Simulation summary

According to DFT-r2SCAN, a Si dangling bond with three C neighbors and an added H atom near the 4H-SiC(11̄00)/SiO₂ interface (Δz = 0.3 Å into 4H-SiC from interface 1) (remark: one site in one model; a lower structure may be missing; the same calculation in HSE06 missed its lab check) has an E_b(H) at constant q = 0 (vs. free H atom, E_b > 0 means bound) of 3.89 eV, a binding energy with respect to free atomic hydrogen (positive when bound) for E_F at the valence band edge of 4H-SiC of 2.80 eV, an energy gain on capture of a neutral H atom from vacuum (Fermi level at the centre of the 4H-SiC gap, positive if exothermic) of 3.89 eV and a H binding energy relative to the gas-phase atom (positive when bound, electron chemical potential at the 4H-SiC CBM) of 3.83 eV.
According to RPBE, the Rh (FCC) Sigma 11 (771̄)/(5̄5̄7)[11̄0] asymmetric tilt GB (remark: not checked against measurements; the work of separation may be too high; may not be converged) has a work of separation of 3.00 J/m².
At the RPBE level, NbLiO₃ [R3c, #161] (LiNbO₃-type, (0001)[1̄100] shear, other stress components relaxed) shows a shear stress (true) at 1.4% applied shear strain of 0.37 GPa, a shear stress (true) at 3.5% applied shear strain of 1.07 GPa, a shear stress (true) at 7% applied shear strain of 2.68 GPa, a shear stress (true) at 10.5% applied shear strain of 4.24 GPa and a shear stress (true) at 12.2% applied shear strain of 4.68 GPa.
According to rev-vdW-DF2 with HSE06 band edges, a P substitutional on Y (P_{Y}) in Al₅Y₃O₁₂ garnet (chemical potentials referenced to the elemental phases) (remark: not checked against measurements) has a defect formation energy at mid-gap of 8.15 eV and a stable charge state q at midgap E_F of 0.00 e.
At the DFT-r2SCAN level, an O atom (neighbours Ga at 1.84 Å (which has 4 O), Ga at 1.88 Å (3 O), In at 2.16 Å (5 O); 2.53 Å from the defect) at an O vacancy holding one H (charge 0; as H on metal; the missing O was bonded to 2 In and 1 Ga; nearest metals Ga at 1.8 Å, In at 2.2 Å, In at 2.4 Å, Ga at 3.3 Å and Zn at 3.3 Å) in low-density amorphous InGaZnO₄ (4.75 g/cm³) (remark: not checked against measurements; a learned potential made the glass; it may ionize in a larger cell; this form is never the stable one in HSE06) shows a ¹⁷O isotropic hfcc of -181 MHz, a ¹⁷O hyperfine tensor eigenvalue closest to zero of -171 MHz, a ¹⁷O hyperfine principal value (intermediate in magnitude) of -173 MHz and a ¹⁷O hyperfine principal value (largest in magnitude) of -200 MHz.
At the HSE06 ΔSCF on r2SCAN geometries level, the complex formed by a missing O atom and a C substitutional on Al (v_{O}–C_{Al}) in alpha-Al₂O₃ [R3̄c, #167] (charge +1, atom: O with 1 C at 1.34 Å and 2 Al at 1.96 to 2.24 Å, 1.3 Å from the defect) (remark: such values missed their lab check) shows an O 1s core-electron binding energy shift (ΔCEBE) relative to the pristine lattice of 1.99 eV.
According to r2SCAN+rVV10, pseudomorphic Mo on W(110) (remark: this method missed its lab check on wetting) has a ΔE per atom for adding monolayer 1 from unstrained bulk metal (< 0 for wetting) of -0.21 eV, a differential formation energy per atom of monolayer 2 (reference: unstrained bulk metal) of -0.02 eV, a differential formation energy per atom of monolayer 3 (reference: unstrained bulk metal) of -0.02 eV, a formation energy of the first monolayer per unit area, from the bulk metal and the bare substrate of -0.48 J/m², an average energy per atom to desorb the whole first monolayer as free atoms of 6.20 eV and an overlayer-to-subsurface energy difference per atom, E_sub − E_surf, for the first ML capped by one substrate layer of 0.19 eV.
According to rev-vdW-DF2, the transition state for diffusion of O into the stepped Ir(211) surface (adsorbed oxygen at 9.6 atoms per nm² (7 per cell), only the most loosely bound atom going subsurface, between its most favorable sites on the surface and at most 2.15 Å below it) (remark: the saddle leads to a state with another adatom moved) has a vertical position of O above the clean surface's outermost atoms of -0.45 Å, a d_min(O–Ir) of 2.01 Å, an O–O separation to the closest oxygen atom of 2.35 Å, a r(O···O) to the closest other O in the layer of 2.35 Å and a partial charge on O from Bader analysis of -0.87 e.